formula  symmetry  method  formation energy [eV per atom]
Pt₃TeS₃Se₂  P3m1, #156  rVV10  -0.4